Simulation summary

[r2SCAN+rVV10] HgPt3Al8 [Pm-3m] (remark: doubtful): near-Fermi-level density of states (DOS, window half-width ≈ 0.4 eV) = 0.387 states/eV per atom
[r2SCAN+SOC] PtBa4P [P2/m]: near-Fermi-level density of states (DOS, window half-width ≈ 0.4 eV) = 0.656 states/eV per atom
[HSE06] Zn6Pt4ScY [Immm]: near-Fermi-level density of states (DOS, window half-width ≈ 0.4 eV) = 0.409 states/eV per atom
[rMS-RPBEl] InIrCa2N [P4/mmm]: near-Fermi-level density of states (DOS, window half-width ≈ 0.4 eV) = 0.472 states/eV per atom
[rVV10] Pd4Se3S5 [P3m1]: near-Fermi-level density of states (DOS, window half-width ≈ 0.4 eV) = 0.387 states/eV per atom
[mBEEF] Sn3Mg3S4Se2 [P3m1]: near-Fermi-level density of states (DOS, window half-width ≈ 0.4 eV) = 0.096 states/eV per atom
[HSE06] CdAs2 [P-3m1]: near-Fermi-level density of states (DOS, window half-width ≈ 0.4 eV) = 0.292 states/eV per atom
[HSE06] BaSrFe2O6 [Fm-3m]: near-Fermi-level density of states (DOS, window half-width ≈ 0.4 eV) = 0.086 states/eV per atom, electron spin polarization in an energy window around EF = 96.35 %, shear modulus (VRH average) = 101.4 GPa, polycrystalline Young's modulus (Hill) = 251.3 GPa, max. Γ phonon freq. (computed cell) = 483.7 cm-1, maximum spin magnetic moment on a single atom = 3.682 μ_B
[PBEsol] Ge3P4 [Fd-3m]: near-Fermi-level density of states (DOS, window half-width ≈ 0.4 eV) = 0.500 states/eV per atom
[LDA] MoTiCN [P31m], keeping the HfMoCN lattice: near-Fermi-level density of states (DOS, window half-width ≈ 0.4 eV) = 0.493 states/eV per atom
[HISS] Al4CuAg [P4/mmm]: near-Fermi-level density of states (DOS, window half-width ≈ 0.4 eV) = 0.212 states/eV per atom, max. Γ phonon freq. (computed cell) = 323.3 cm-1
[PBEsol] AlY3N [Pm-3m]: near-Fermi-level density of states (DOS, window half-width ≈ 0.4 eV) = 0.381 states/eV per atom, max. Γ phonon freq. (computed cell) = 436.1 cm-1
[HISS] RhNiMg4 [P2/m]: near-Fermi-level density of states (DOS, window half-width ≈ 0.4 eV) = 0.274 states/eV per atom, max. Γ phonon freq. (computed cell) = 336.6 cm-1
[LDA] Mo3TiSe2Te6 [P3m1], uniaxial [1-100] strain of +1%: near-Fermi-level density of states (DOS, window half-width ≈ 0.4 eV) = 0.310 states/eV per atom
[r²SCAN] ZnRh3CaSr [R3m]: near-Fermi-level density of states (DOS, window half-width ≈ 0.4 eV) = 0.799 states/eV per atom, max. Γ phonon freq. (computed cell) = 231.5 cm-1, alloy formation enthalpy from the R-3m parent compounds Sr2Rh3Zn and Ca2Rh3Zn = 9.319 meV atom⁻¹
[revTPSS] NbTa2N3 [Ima2]: near-Fermi-level density of states (DOS, window half-width ≈ 0.4 eV) = 0.128 states/eV per atom
[HSE06] Ag2IrRuLa4 [Pm]: near-Fermi-level density of states (DOS, window half-width ≈ 0.4 eV) = 0.544 states/eV per atom
[HSEsol] Ni3Zr2Hf [P4/mmm]: near-Fermi-level density of states (DOS, window half-width ≈ 0.4 eV) = 0.762 states/eV per atom
[HSE06] Ga4AlBN2As4 [Cm]: near-Fermi-level density of states (DOS, window half-width ≈ 0.4 eV) = 0.047 states/eV per atom, alloy formation enthalpy from the P3m1 parent compounds Ga2AlNAs2 and Ga2BNAs2 = 20.14 meV atom⁻¹
[r²SCAN] In2ZnLa [C2/m]: near-Fermi-level density of states (DOS, window half-width ≈ 0.4 eV) = 0.462 states/eV per atom, max. Γ phonon freq. (computed cell) = 159.2 cm-1
[HISS+SOC] NbWS2Te2 [Cm]: near-Fermi-level density of states (DOS, window half-width ≈ 0.4 eV) = 0.278 states/eV per atom
[r2SCAN+rVV10] beta-V2N: near-Fermi-level density of states (DOS, window half-width ≈ 0.4 eV) = 0.575 states/eV per atom
[vdW-DF-C09] AgIrLa2 [P21/m]: near-Fermi-level density of states (DOS, window half-width ≈ 0.4 eV) = 0.718 states/eV per atom
[SCAN] Ta2Nb3VC6 [P3m1]: near-Fermi-level density of states (DOS, window half-width ≈ 0.4 eV) = 0.370 states/eV per atom